## tetragonal Ga₂GeTe in I-42d, tetragonal
AMSET without the carriers' screening of phonons (r²SCAN's bands fitted to HSE06's, with spin-orbit coupling) results
Seebeck coefficient calculated with AMSET at 600 K and an electron concentration of 10¹⁹ cm⁻³: -199 μV K⁻¹
electron POP scattering rate at 600 K (undoped crystal): 13.6 per ps
fraction of electron scattering due to polar phonons in the pure crystal at 600 K: 81 %
electrical conductivity at an electron concentration of 10¹⁹ cm⁻³ and 600 K (AMSET): 722 S/cm

## rhombohedral BiSbTe₃ in R3m, rhombohedral
AMSET without the carriers' screening of phonons (r²SCAN's bands fitted to HSE06's, with spin-orbit coupling) results
Seebeck coefficient calculated with AMSET at 600 K and an electron concentration of 10¹⁹ cm⁻³: -117 μV K⁻¹
electron POP scattering rate at 600 K (undoped crystal): 53.2 per ps

## monoclinic Cu₂CdGeTe₂S₂ in C2, monoclinic
AMSET without the carriers' screening of phonons (r²SCAN's bands fitted to HSE06's, with spin-orbit coupling) results
Seebeck coefficient calculated with AMSET at 600 K and an electron concentration of 10¹⁹ cm⁻³: -190 μV K⁻¹
electron drift mobility along the second-best axis at T = 600 K from AMSET: 292 cm²/Vs
electron POP scattering rate at 600 K (undoped crystal): 29.2 per ps
fraction of electron scattering due to polar phonons in the pure crystal at 600 K: 90 %
electrical conductivity at an electron concentration of 10¹⁹ cm⁻³ and 600 K (AMSET): 273 S/cm

## GeSi7 in P-43m
AMSET without the carriers' screening of phonons (r²SCAN's bands fitted to HSE06's, with spin-orbit coupling) results
Seebeck coefficient calculated with AMSET at 600 K and an electron concentration of 10¹⁹ cm⁻³: -358 μV K⁻¹
electron POP scattering rate at 600 K (undoped crystal): 0 per ps
fraction of electron scattering due to polar phonons in the pure crystal at 600 K: 0.00 %

## orthorhombic ZnIn₂GeN₄ in Pmn2₁, orthorhombic, temperature: 600, bands: hse06, carriers: electrons, doping: 19
AMSET without the carriers' screening of phonons (r²SCAN's bands fitted to HSE06's, with spin-orbit coupling) results
Seebeck coefficient calculated with AMSET at 600 K and an electron concentration of 10¹⁹ cm⁻³: -145 μV K⁻¹
peak n-type thermoelectric power factor S²σ at 600 K from AMSET: 4.3 μW/(cm K²)
maximum n-type power factor along the best axis at 600 K (AMSET): 4.4 μW/(cm K²)
AMSET peak σS² along the most favourable axis divided by σS² along the least favourable axis at equal n-type doping and 600 K: 1.0
peak n-type ZT at 600 K with an assumed lattice thermal conductivity: 0.21

## stannite Cu₂CdSiTe₄
AMSET without the carriers' screening of phonons (r²SCAN's bands fitted to HSE06's, with spin-orbit coupling) results
Seebeck coefficient calculated with AMSET at 600 K and an electron concentration of 10¹⁹ cm⁻³: -282 μV K⁻¹
electron POP scattering rate at 600 K (undoped crystal): 32.3 per ps

## tetragonal Ga₄GeSb₂Te in I-42m, tetragonal
AMSET without the carriers' screening of phonons (r²SCAN's bands fitted to HSE06's, with spin-orbit coupling) results
Seebeck coefficient calculated with AMSET at 600 K and an electron concentration of 10¹⁹ cm⁻³: -239 μV K⁻¹
electron POP scattering rate at 600 K (undoped crystal): 13.5 per ps

## cubic BiRhTe in P2₁3, cubic, temperature: 600, carriers: electrons, doping: 19
AMSET, without screening, in r²SCAN with spin-orbit coupling results
Seebeck coefficient calculated with AMSET at 600 K and an electron concentration of 10¹⁹ cm⁻³: 80 μV K⁻¹

## orthorhombic BaIn₂Sb₄ in Pnma, orthorhombic
AMSET without the carriers' screening of phonons (r²SCAN's bands fitted to HSE06's, with spin-orbit coupling) results
Seebeck coefficient calculated with AMSET at 600 K and an electron concentration of 10¹⁹ cm⁻³: -314 μV K⁻¹
electron POP scattering rate at 600 K (undoped crystal): 64.4 per ps

## ZnAlSbTe in R3m
AMSET without the carriers' screening of phonons (r²SCAN's bands fitted to HSE06's, with spin-orbit coupling) results
Seebeck coefficient calculated with AMSET at 600 K and an electron concentration of 10¹⁹ cm⁻³: -261 μV K⁻¹
electron POP scattering rate at 600 K (undoped crystal): 32.6 per ps
fraction of electron scattering due to polar phonons in the pure crystal at 600 K: 89 %
electrical conductivity at an electron concentration of 10¹⁹ cm⁻³ and 600 K (AMSET): 219 S/cm

## zinc blende ZnS, temperature: 600, bands: hse06, carriers: electrons, doping: 19
AMSET without the carriers' screening of phonons (r²SCAN's bands fitted to HSE06's, with spin-orbit coupling) results
Seebeck coefficient calculated with AMSET at 600 K and an electron concentration of 10¹⁹ cm⁻³: -191 μV K⁻¹
peak n-type thermoelectric power factor S²σ at 600 K from AMSET: 3.8 μW/(cm K²)
maximum n-type power factor along the best axis at 600 K (AMSET): 3.8 μW/(cm K²)
AMSET peak σS² along the most favourable axis divided by σS² along the least favourable axis at equal n-type doping and 600 K: 1.0
peak n-type ZT at 600 K with an assumed lattice thermal conductivity: 0.19

## Bi2SeS2 in Pnma, temperature: 600, bands: hse06, carriers: electrons, doping: 19
AMSET without the carriers' screening of phonons (r²SCAN's bands fitted to HSE06's, with spin-orbit coupling) results
Seebeck coefficient calculated with AMSET at 600 K and an electron concentration of 10¹⁹ cm⁻³: -309 μV K⁻¹
peak n-type thermoelectric power factor S²σ at 600 K from AMSET: 3.9 μW/(cm K²)
maximum n-type power factor along the best axis at 600 K (AMSET): 4.7 μW/(cm K²)
AMSET peak σS² along the most favourable axis divided by σS² along the least favourable axis at equal n-type doping and 600 K: 1.7
peak n-type ZT at 600 K with an assumed lattice thermal conductivity: 0.21

## Cu2SiTe3 in Cc, temperature: 600, carriers: electrons, doping: 19
AMSET, without screening, in r²SCAN with spin-orbit coupling results
Seebeck coefficient calculated with AMSET at 600 K and an electron concentration of 10¹⁹ cm⁻³: -348 μV K⁻¹

## La3SbN2 in P21/m, temperature: 600, bands: hse06, carriers: electrons, doping: 19
AMSET without the carriers' screening of phonons (r²SCAN's bands fitted to HSE06's, with spin-orbit coupling) results
Seebeck coefficient calculated with AMSET at 600 K and an electron concentration of 10¹⁹ cm⁻³: -410 μV K⁻¹
peak n-type thermoelectric power factor S²σ at 600 K from AMSET: 9.4 μW/(cm K²)
maximum n-type power factor along the best axis at 600 K (AMSET): 21.6 μW/(cm K²)
AMSET peak σS² along the most favourable axis divided by σS² along the least favourable axis at equal n-type doping and 600 K: 6.5
peak n-type ZT at 600 K with an assumed lattice thermal conductivity: 0.38

## YCuTe2 in P3m1, temperature: 600, bands: hse06, carriers: electrons, doping: 19
AMSET without the carriers' screening of phonons (r²SCAN's bands fitted to HSE06's, with spin-orbit coupling) results
Seebeck coefficient calculated with AMSET at 600 K and an electron concentration of 10¹⁹ cm⁻³: -479 μV K⁻¹
peak n-type thermoelectric power factor S²σ at 600 K from AMSET: 45.0 μW/(cm K²)
maximum n-type power factor along the best axis at 600 K (AMSET): 66.9 μW/(cm K²)
AMSET peak σS² along the most favourable axis divided by σS² along the least favourable axis at equal n-type doping and 600 K: 30.2
peak n-type ZT at 600 K with an assumed lattice thermal conductivity: 1.19

## tetragonal ordered CdTe₀.₂S₀.₈ in I-4, tetragonal, temperature: 600, bands: hse06, carriers: electrons, doping: 19
AMSET without the carriers' screening of phonons (r²SCAN's bands fitted to HSE06's, with spin-orbit coupling) results
Seebeck coefficient calculated with AMSET at 600 K and an electron concentration of 10¹⁹ cm⁻³: -164 μV K⁻¹
peak n-type thermoelectric power factor S²σ at 600 K from AMSET: 3.5 μW/(cm K²)
maximum n-type power factor along the best axis at 600 K (AMSET): 3.5 μW/(cm K²)
AMSET peak σS² along the most favourable axis divided by σS² along the least favourable axis at equal n-type doping and 600 K: 1.0
peak n-type ZT at 600 K with an assumed lattice thermal conductivity: 0.18

## orthorhombic BiInS₃ in Pnma, orthorhombic, temperature: 600, bands: hse06, carriers: electrons, doping: 19
AMSET without the carriers' screening of phonons (r²SCAN's bands fitted to HSE06's, with spin-orbit coupling) results
Seebeck coefficient calculated with AMSET at 600 K and an electron concentration of 10¹⁹ cm⁻³: -313 μV K⁻¹
peak n-type thermoelectric power factor S²σ at 600 K from AMSET: 2.7 μW/(cm K²)
maximum n-type power factor along the best axis at 600 K (AMSET): 5.2 μW/(cm K²)
AMSET peak σS² along the most favourable axis divided by σS² along the least favourable axis at equal n-type doping and 600 K: 5.5
peak n-type ZT at 600 K with an assumed lattice thermal conductivity: 0.15

## stannite-type Cu₂ZnSiTe₄
AMSET without the carriers' screening of phonons (r²SCAN's bands fitted to HSE06's, with spin-orbit coupling) results
Seebeck coefficient calculated with AMSET at 600 K and an electron concentration of 10¹⁹ cm⁻³: -279 μV K⁻¹
electron POP scattering rate at 600 K (undoped crystal): 24.4 per ps
fraction of electron scattering due to polar phonons in the pure crystal at 600 K: 80 %